Crystal  Case  Theory  Result
gaseous InH2Br  name: bromodihydridoindium  ωB97M-V//ωB97X-D3(BJ)  In 5p component of the MO hosting the attached electron after geometry relaxation of the anion 55 %; In 5s component of the MO hosting the attached electron after geometry relaxation of the anion 20 %; H 1s component of the MO hosting the attached electron after geometry relaxation of the anion 12 %; Br 4p component of the MO hosting the attached electron after geometry relaxation of the anion 8 %; fraction of the relaxed anion's excess-electron orbital outside the occupied free-atom shells 6 %; rms radius of the added electron's orbital at the anion equilibrium geometry 2.1 Å
gaseous InMe2(SiH3)  name: dimethyl(silyl)indium  ωB97M-V//ωB97X-D3(BJ)  In 5p component of the MO hosting the attached electron after geometry relaxation of the anion 55 %; In 5s component of the MO hosting the attached electron after geometry relaxation of the anion 17 %; H 1s component of the MO hosting the attached electron after geometry relaxation of the anion 8 %; C 2p component of the MO hosting the attached electron after geometry relaxation of the anion 5 %; fraction of the relaxed anion's excess-electron orbital outside the occupied free-atom shells 9 %; rms radius of the added electron's orbital at the anion equilibrium geometry 2.3 Å
gaseous InHEt2  name: diethylhydridoindium  ωB97M-V//ωB97X-D3(BJ)  In 5p component of the MO hosting the attached electron after geometry relaxation of the anion 62 %; In 5s component of the MO hosting the attached electron after geometry relaxation of the anion 16 %; C 2p component of the MO hosting the attached electron after geometry relaxation of the anion 7 %; H 1s component of the MO hosting the attached electron after geometry relaxation of the anion 7 %; fraction of the relaxed anion's excess-electron orbital outside the occupied free-atom shells 6 %; rms radius of the added electron's orbital at the anion equilibrium geometry 2.2 Å
gaseous InMe(SiMe3)  name: methyl(trimethylsilyl)indium  ωB97M-V//ωB97X-D3(BJ)  In 5p component of the MO hosting the attached electron after geometry relaxation of the anion 43 %; In 5s component of the MO hosting the attached electron after geometry relaxation of the anion 25 %; Si 3p component of the MO hosting the attached electron after geometry relaxation of the anion 10 %; C 2p component of the MO hosting the attached electron after geometry relaxation of the anion 8 %; fraction of the relaxed anion's excess-electron orbital outside the occupied free-atom shells 5 %; rms radius of the added electron's orbital at the anion equilibrium geometry 2.4 Å
gaseous InMe2(NCO)  name: (isocyanato)dimethylindium  ωB97M-V//ωB97X-D3(BJ)  In 5p component of the MO hosting the attached electron after geometry relaxation of the anion 44 %; In 5s component of the MO hosting the attached electron after geometry relaxation of the anion 24 %; C 2p component of the MO hosting the attached electron after geometry relaxation of the anion 13 %; H 1s component of the MO hosting the attached electron after geometry relaxation of the anion 4 %; fraction of the relaxed anion's excess-electron orbital outside the occupied free-atom shells 8 %; rms radius of the added electron's orbital at the anion equilibrium geometry 2.2 Å
gaseous In(allyl)3  name: tris(allyl)indium  ωB97M-V//ωB97X-D3(BJ)  In 5p component of the MO hosting the attached electron after geometry relaxation of the anion 51 %; C 2p component of the MO hosting the attached electron after geometry relaxation of the anion 24 %; In 5s component of the MO hosting the attached electron after geometry relaxation of the anion 17 %; rms radius of the added electron's orbital at the anion equilibrium geometry 2.5 Å
gaseous InMeEt  name: ethyl(methyl)indium  ωB97M-V//ωB97X-D3(BJ)  In 5p component of the MO hosting the attached electron after geometry relaxation of the anion 34 %; In 5s component of the MO hosting the attached electron after geometry relaxation of the anion 30 %; C 2p component of the MO hosting the attached electron after geometry relaxation of the anion 20 %; H 1s component of the MO hosting the attached electron after geometry relaxation of the anion 5 %; C 2s component of the MO hosting the attached electron after geometry relaxation of the anion 4 %; fraction of the relaxed anion's excess-electron orbital outside the occupied free-atom shells 7 %
gaseous In(NCO)  name: (isocyanato)indium  ωB97M-V//ωB97X-D3(BJ)  In 5p component of the MO hosting the attached electron after geometry relaxation of the anion 96 %; rms radius of the added electron's orbital at the anion equilibrium geometry 2.7 Å
gaseous InHCl  name: chlorohydridoindium  ωB97M-V//ωB97X-D3(BJ)  In 5p component of the MO hosting the attached electron after geometry relaxation of the anion 36 %; In 5s component of the MO hosting the attached electron after geometry relaxation of the anion 30 %; H 1s component of the MO hosting the attached electron after geometry relaxation of the anion 22 %; Cl 3p component of the MO hosting the attached electron after geometry relaxation of the anion 8 %; rms radius of the added electron's orbital at the anion equilibrium geometry 2.1 Å
gaseous In(O)H  name: hydridooxoindium  ωB97M-V//ωB97X-D3(BJ)  In 5p component of the MO hosting the attached electron after geometry relaxation of the anion 37 %; In 5s component of the MO hosting the attached electron after geometry relaxation of the anion 29 %; H 1s component of the MO hosting the attached electron after geometry relaxation of the anion 15 %; O 2p component of the MO hosting the attached electron after geometry relaxation of the anion 11 %; fraction of the relaxed anion's excess-electron orbital outside the occupied free-atom shells 7 %; rms radius of the added electron's orbital at the anion equilibrium geometry 2.1 Å
gaseous InMe2(NH2)  name: amidodimethylindium  ωB97M-V//ωB97X-D3(BJ)  In 5p component of the MO hosting the attached electron after geometry relaxation of the anion 42 %; In 5s component of the MO hosting the attached electron after geometry relaxation of the anion 21 %; N 2p component of the MO hosting the attached electron after geometry relaxation of the anion 9 %; C 2p component of the MO hosting the attached electron after geometry relaxation of the anion 8 %; H 1s component of the MO hosting the attached electron after geometry relaxation of the anion 5 %; fraction of the relaxed anion's excess-electron orbital outside the occupied free-atom shells 13 %
gaseous InH(NH2)2  name: diamidohydridoindium  ωB97M-V//ωB97X-D3(BJ)  In 5p component of the MO hosting the attached electron after geometry relaxation of the anion 44 %; In 5s component of the MO hosting the attached electron after geometry relaxation of the anion 22 %; N 2p component of the MO hosting the attached electron after geometry relaxation of the anion 18 %; H 1s component of the MO hosting the attached electron after geometry relaxation of the anion 7 %; fraction of the relaxed anion's excess-electron orbital outside the occupied free-atom shells 9 %; rms radius of the added electron's orbital at the anion equilibrium geometry 2.3 Å
gaseous InMe2(NMe3)  name: dimethyl(trimethylamine)indium  ωB97M-V//ωB97X-D3(BJ)  In 5p component of the MO hosting the attached electron after geometry relaxation of the anion 37 %; In 5s component of the MO hosting the attached electron after geometry relaxation of the anion 31 %; C 2p component of the MO hosting the attached electron after geometry relaxation of the anion 17 %; H 1s component of the MO hosting the attached electron after geometry relaxation of the anion 5 %; C 2s component of the MO hosting the attached electron after geometry relaxation of the anion 4 %; fraction of the relaxed anion's excess-electron orbital outside the occupied free-atom shells 6 %
gaseous InH2(SMe)  name: dihydrido(methanethiolato)indium  ωB97M-V//ωB97X-D3(BJ)  In 5p component of the MO hosting the attached electron after geometry relaxation of the anion 57 %; In 5s component of the MO hosting the attached electron after geometry relaxation of the anion 18 %; H 1s component of the MO hosting the attached electron after geometry relaxation of the anion 10 %; S 3p component of the MO hosting the attached electron after geometry relaxation of the anion 10 %; fraction of the relaxed anion's excess-electron orbital outside the occupied free-atom shells 6 %; rms radius of the added electron's orbital at the anion equilibrium geometry 2.2 Å
gaseous InMe2(iBu)  name: isobutyldimethylindium  ωB97M-V//ωB97X-D3(BJ)  In 5p component of the MO hosting the attached electron after geometry relaxation of the anion 56 %; In 5s component of the MO hosting the attached electron after geometry relaxation of the anion 17 %; C 2p component of the MO hosting the attached electron after geometry relaxation of the anion 10 %; H 1s component of the MO hosting the attached electron after geometry relaxation of the anion 6 %; fraction of the relaxed anion's excess-electron orbital outside the occupied free-atom shells 7 %; rms radius of the added electron's orbital at the anion equilibrium geometry 2.4 Å
gaseous In(SH)  name: (sulfanyl)indium  ωB97M-V//ωB97X-D3(BJ)  In 5p component of the MO hosting the attached electron after geometry relaxation of the anion 97 %; rms radius of the added electron's orbital at the anion equilibrium geometry 2.7 Å
gaseous InHEt  name: ethylhydridoindium  ωB97M-V//ωB97X-D3(BJ)  In 5p component of the MO hosting the attached electron after geometry relaxation of the anion 43 %; In 5s component of the MO hosting the attached electron after geometry relaxation of the anion 28 %; C 2p component of the MO hosting the attached electron after geometry relaxation of the anion 14 %; H 1s component of the MO hosting the attached electron after geometry relaxation of the anion 10 %; fraction of the relaxed anion's excess-electron orbital outside the occupied free-atom shells 4 %; rms radius of the added electron's orbital at the anion equilibrium geometry 2.2 Å
gaseous InHF2  name: difluorohydridoindium  ωB97M-V//ωB97X-D3(BJ)  In 5p component of the MO hosting the attached electron after geometry relaxation of the anion 39 %; In 5s component of the MO hosting the attached electron after geometry relaxation of the anion 32 %; H 1s component of the MO hosting the attached electron after geometry relaxation of the anion 12 %; F 2p component of the MO hosting the attached electron after geometry relaxation of the anion 10 %; fraction of the relaxed anion's excess-electron orbital outside the occupied free-atom shells 7 %; rms radius of the added electron's orbital at the anion equilibrium geometry 1.9 Å